First-principles data

HSE06 ΔSCF on r²SCAN+rVV10 geometries predicts that an O atom (in a molecule with no bond to the surface; bonded to C and Si; accepting an H bond from O; one of 4 alike) of intact adsorbed Si(OEt)4 on (101) surface of α-cristobalite SiO2 with a single-silanol density of 4.9 nm⁻² (coverage 0.61 × 10¹⁴ cm⁻²) (remark: not checked against measurements) has an O 1s core-electron binding energy shift (ΔCEBE) relative to O bonded to C and Si in the free TEOS molecule of 0.74 eV.

r²SCAN ΔSCF gives an Os substitutional on Sn in tetragonal rutile SnO2 (charge +2, atom: O with 1 Os at 1.87 Å and 2 Sn at 2.25 Å, 1.9 Å from the defect) (remark: such values missed their lab check; less sure, as charge may have moved towards the hole) an O 1s core-level shift relative to the perfect crystal of 1.29 eV and a final-state contribution to the O 1s core-level shift relative to the perfect crystal of -0.86 eV.